Computed values

gaseous SnH2(NHMe2), name: (dimethylamine)dihydridotin / binary-encounter-Bethe (BEB) theory on Hartree-Fock orbitals with an ωB97M-V threshold (remark: this method missed its lab check) / peak total electron-impact ionisation cross-section 13.3 Å²
gaseous SnCl4(NH3), name: amminetetrachlorotin / binary-encounter-Bethe (BEB) theory on G0W0 levels//ωB97X-D3(BJ) (remark: this method missed its lab check) / peak total electron-impact ionisation cross-section 20.4 Å²